KNbCl6 (F-43m) was studied in MS2 (remark: doubtful), where its hole mass (harmonic mean over directions) equals 1.662 m_e. Within DFT (PBE), perovskite KTaO3 (remark: doubtful) is found to have a hole mass (harmonic mean over directions) of 1.519 m_e.